We ran HLE16 on Ba2Sc2O5 in P4/mmm, no. 123 (P = 9 GPa) and found that its average electron effective mass is 0.89 m0.
We ran r2SCAN meta-GGA on lapieite (CuNiSbS3) (-0.5% equibiaxial strain in (001)) and found that its average electron effective mass is 0.57 m0.
When CrSCl in Pmmn, no. 59 is calculated with r2SCAN+rVV10 (remark: doubtful), the average electron effective mass is 0.79 m0.
When ordered GeSe0.75Te0.25 in Pm, no. 6 (uniaxial [010] strain of -1.6%) is calculated with rSCAN (remark: doubtful), the average electron effective mass is 0.28 m0.
When GaSe2 in P1, no. 1 (uniaxial [100] strain of +2.4%) is calculated with HSE06 hybrid DFT, the average electron effective mass is 0.25 m0.
We ran DFT (PBEsol) on Cs2Ag3I2Br3 in C2/m (remark: doubtful: it relaxed to a cell whose proportions differ from the given one's by over 8%) and found that its average electron effective mass is 0.30 m0.
We ran HSE06+D3(BJ) on BaP2O4H4 in Ccce, no. 68 (uniaxial [001] strain of -0.5%) and found that its average electron effective mass is 0.71 m0.
We ran r2SCAN meta-GGA on CdH2 in Pbcn, no. 60 and found that its average electron effective mass is 0.27 m0.